First-principles data

formula, symmetry, method, result
monoclinic MgO₃Sn, Cm, DFT-PBEsol, mean distance from Sn to its 4 nearest neighbours 2.067 Å
Ge7Sn2Si, Imm2, DFT-PBEsol, mean distance from Sn to its 4 nearest neighbours 2.609 Å
monoclinic F₈GeSn₃, C2, DFT-PBE, mean distance from Sn to its 4 nearest neighbours 2.251 Å; mean distance from Ge to its 4 nearest neighbours 2.077 Å
monoclinic GeHfN₈Si₃Sn, Pm, DFT-PBEsol, mean distance from Sn to its 4 nearest neighbours 2.018 Å; mean distance from Hf to its 4 nearest neighbours 2.013 Å